Computed values

Tc on Al's site in alpha-Al2O3 (R-3c) (charge 0, spin 1, about C1 symmetry, nucleus: Al with 6 O at 1.85 to 1.99 Å, 3.53 Å from the atom with the most spin) was studied in HSE, where its ²⁷Al CQ equals -3.83 MHz, its η equals 0.57, its Voronoi spin population of the atom equals 0.004 electrons, its s-projected spin magnetization within the atom's PAW sphere equals 0.001 electrons, its integrated p spin density inside the atomic PAW sphere equals 0.002 electrons and its integrated d spin density inside the atomic PAW sphere equals 0.001 electrons.
Within DD-PBE0 on HSE06 geometries, W on Al's site in wurtzite AlN (P63mc) (charge +1, spin 1, about C3v symmetry, nucleus: Al with 4 N at 1.86 to 1.92 Å, 2.96 Å from the atom with the most spin, mean of 3 alike) is found to have a ²⁷Al CQ of 6.05 MHz and a Voronoi spin population of the atom of 0.015 electrons.